At the r²SCAN+rVV10 level, a Si atom (bonded to 3 C and N) of intact adsorbed SiMe3(NMe2) on AlN(0001) surface with three F atoms per four surface Al atoms (coverage 1.00 per nm²) (remark: the slab has an unscreened polarization field; a bond of the surface opens) shows a smallest bond length d(Si–C) of 1.85 Å, a longest Si–C bond of 1.88 Å, a r(Si-N) of 1.91 Å and a height z (z = 0 at the top heavy atom of the adsorbate-free surface) of 1.5 Å.